We ran GGA-PBEsol on La2 Mg1 N1 Pt1 [P4/mmm, tetragonal] and found that its average volume per atom is 20.8 A^3/atom.